Formula & Space group & System & Functional & Remark & Result \\
\hline
HfZrO4 & Pc & Ag on Hf's site, net spin 2 μB at charge +1 and 1 μB at charge 0, in a metastable form at charge 0 & DD-r²SCAN & the same atoms are lower as another defect; such values missed their lab check & vertical luminescence energy for conduction-band electron capture, initial defect charge +1 4.08 eV \\
pristine rhodium (111) substrate & - & adsorbed product of the step WCl5 → WCl4* + Cl*, coverage = 1.01/nm2 & r²SCAN on r²SCAN+rVV10 geometries & the product may have lower forms & Φ (with adsorbate) 5.17 eV \\
pristine TiN(100) & - & C atom (bonded to 2 H, C and Si) of intact adsorbed Si(nPr)(OMe)3, coverage = 0.56/nm2 & PBEsol ΔSCF on r²SCAN+rVV10 geometries & not checked against measurements; the hole is probably overscreened in this small cell & core-level C 1s binding-energy shift (relative to C bonded to 2 H, C and Si in gaseous Si(nPr)(OMe)3, after adding the adsorbate-free surface's work function) -1.65 eV \\
monoclinic zirconia & - & O interstitial ($\mathrm{O_{i}}$), total spin moment of 1 μB in the +1 charge state and 0 μB in the 0 charge state & HSE06 + one-dimensional multiphonon theory & one charge is never the lowest (negative U); one vibration describes it poorly; the host also self-traps holes; from an extrapolated curve; such values missed their lab check badly, and real capture can be far faster & direct non-radiative multiphonon capture cross-section for holes at 300 K, defect initially in charge state 0 1.3e-15 cm²; direct non-radiative multiphonon capture cross-section for holes at 150 K, defect initially in charge state 0 1.5e-15 cm²; direct non-radiative multiphonon capture cross-section for holes at 450 K, defect initially in charge state 0 1.2e-15 cm²; direct multiphonon hole capture coefficient at 300 K for the defect in charge state 0 8.1e-09 cm³/s; thermal activation energy of σ$_p$ near 300 K, hole capture by the defect in charge state 0 0.00 eV \\
P grain-boundary diffusion in the Σ = 11 (113)[1-10] symmetric tilt GB of FCC Cu & - & - & RPBE & the same calculation in r2SCAN missed its lab check & energy barrier for migration along [1-10] of the pair formed by P on a Cu site and a Cu vacancy 0.50 eV; energy barrier for migration along [33-2] of the pair formed by P on a Cu site and a Cu vacancy 0.69 eV; P interstitial(cy) migration barrier along [1-10] 1.34 eV; P interstitial(cy) migration barrier along [33-2] 1.43 eV \\
monoclinic hafnium oxide & - & Lu-Nb pair (LuHf–NbHf), charge +1, spin 1/2, about C1 symmetry, nucleus: Hf with 7 O at 2.03 to 2.29 Å, 2.14 Å from the atom with the most spin & PBEsol on HSE06 geometries & - & local spin population from Voronoi analysis -0.010 electrons \\
amorphous Si$_3$N$_4$ slab bearing 4.3 NH$_2$ and 4.3 NH per square nanometer of surface & - & etch step (*N)2(*NH)SiF + HF(g) + NH3(g) → (*N)(*NH)SiF2 + *NH + NH3(g) (HF breaking the Si-N back bond (to *N), with NH3 as the proton's relay), cleavage of the 1.78 Å bond of the Si initially coordinated by F at 1.61 Å and N at 1.70, 1.78 and 1.82 Å, cell area 1.16 nm² & HSE06-D3(BJ)//r²SCAN+rVV10 & one patch of a glass that a learned potential made; one site of one small amorphous model; the surface is metastable, as it has a lower form & calculated energy gap E$_g$ of the thin slab with its surface states prior to the reaction 4.55 eV; E$_{HOMO}$ − E$_{vac}$ of the slab before reaction -5.40 eV; vacuum-referenced lowest unoccupied eigenvalue of the slab prior to the step -0.85 eV \\
LiF (100) surface & - & ligand transfer F* + BBr3 → Br* + BFBr2, which hands Br to a top Li atom (originally bonded to 5 F), A = 1.18 nm² per surface cell & RPBE//r²SCAN+rVV10 & r2SCAN+rVV10 missed its lab check on barriers; a lower path may exist; the saddle may be that of another motion & activation energy from the initial state 0.25 eV; energy of the TS referenced to the separated reactants 0.52 eV; energy barrier of the back reaction from the adsorbed products 0.49 eV \\
the gas-phase protolysis Ru(Me-amd)2(CO)2 + (CH3)3CNH2 → Ru((CH3)3CNH)(Me-amd)(CO)2 + HMe-amd & - & HMe-amd: N,N'-dimethylacetamidine, Me-amd: N,N'-dimethylacetamidinate & r²SCAN-D4//ωB97X-D3(BJ) & the same calculation in ωB97M-V missed its lab check on activation energies; the saddle lies below the separated products & H(TS) − H(separated reactants) at 298 K on the singlet (S = 0) surface -32.6 kJ mol⁻¹ \\
cubic BAs & F-43m & Br on As's site & HSE06 & - & zero-phonon line for hole capture in charge state 0 1.10 eV; lattice reorganization energy λ (h⁺ capture, initial q = 0) 0.14 eV; mean phonon energy E$_{ph}$ for capture of a hole by the 0 charge state 47 meV; Huang–Rhys factor S (lower bound, hole capture, q = 0) 2.9; classical barrier ΔE$_b$ for non-radiative hole capture in the 0 charge state 1.69 eV; PL band maximum ħω_max for radiative capture of a VBM hole in charge state 0 0.96 eV \\
O vacancy close to the SiO$_2$/Al$_{0.25}$Ga$_{0.75}$N interface for the two polar orientations of Al$_{0.25}$Ga$_{0.75}$N & - & 1.4 Å into the amorphous SiO2 from interface 1, the metal face, (0001), of Al0.25Ga0.75N against SiO2, at a site bonded to 1 Ga + 2 Si, Fermi level at the VBM of Al0.25Ga0.75N, against O2 molecules & HISS & one site in one model; includes a wider rearrangement of the stack; not converged with the cell's size; not checked against measurements & E^f (q = +2) -1.50 eV; E^f (q = 0) 5.15 eV \\
Ga dangling bond (two As and one O neighbours) near the interface of Al$_2$O$_3$ on Ga-terminated GaAs(001) & - & 0.8 Å into the GaAs from interface 1, the upper cation-terminated (001) face of GaAs against Al2O3, total charge 0, reaction: among the atoms of Ga• + HF, a step that breaks As-Ga, Al-O and F-H and forms Al-F & HSE06 + transition-state theory with a kT/h prefactor & one path at one site in one model; a more direct path may be much lower; an end point may not be fully relaxed; not checked against measurements & log10 k$_r$ (s⁻¹, ZPE-corrected, T = 125 °C) 1.1; log10 k$_r$ (s⁻¹, ZPE-corrected, T = 400 °C) 6.2 \\